Computed values

Within RPBE, beta-AlLi is found to have an enthalpy of formation of -0.17 eV/atom. Measurements on it find a formation enthalpy of -48.1 kJ/mol (298 K). scheelite WCaO₄ was studied in BEEF-vdW, where its computed Eg equals 4.17 eV.